compound  symmetry  theory  shear modulus [GPa]  Young's modulus [GPa]  measured
Ag2HgZn2  I4/mmm  r²SCAN+rVV10  26  71  -
Nb2Ge  Pmmn, #59  DFT (r2SCAN)  66  177  -
Mg3HgS8  R-3, #148  r²SCAN+rVV10  36  91  -
Ti4Al7B24  P6mm, #183  DFT (r2SCAN)  133  329  -
cadmium diphosphide  P4_32_12, #96  r²SCAN+rVV10  35  90  -
Cu5S2Cl3  C2, #5  DFT-PBEsol  16  45  -
ScOs4B4  I4_1/acd, #142  DFT-PBEsol  124  326  -
Gd3CuO6  P-1, #2  r²SCAN+U  59  155  -
RbAg2I3  Pmn2_1, #31  r²SCAN+rVV10  4  10  -
Sr2CaMn6O9  Immm, #71  r²SCAN+U  54  140  -
Mg4VO5  P-3m1, #164  r²SCAN+U  126  303  -
CsCuPTeSe2  P2_1/c, #14  DFT (r2SCAN)  7  18  -
Ti4RuOs3  Im-3m, #229  DFT (r2SCAN)  140  354  -
CsBa5Ta4Nb2O18  Pmmm, #47  DFT (r2SCAN)  107  270  -
NASICON sodium zirconium phosphate  -  r²SCAN+rVV10  49  126  -
La4Nb4W5O27  P4/mmm, #123  DFT (r2SCAN)  91  240  -
CaYTe2  P4/nmm, #129  DFT (r2SCAN)  29  73  -
CuZn2  Cmcm  r²SCAN+rVV10  51  135  -
LiCu12Al16  I-43m  DFT-PBEsol  27  74  -
Ti2TaVC4  I-4m2, #119  DFT (r2SCAN)  222  531  -
InGaGeAs2  Imm2, #44  r²SCAN+rVV10  39  98  -
Be4AlSbTe4  R3m  r²SCAN+rVV10  38  95  -
Al3SbTe3  Pmm2  r²SCAN+rVV10  21  53  -
rutile magnesium fluoride  P4_2/mnm, #136  r²SCAN+rVV10  55  141  shear modulus 53.9 GPa, Young's modulus 114 GPa (298 K, Irtran 1)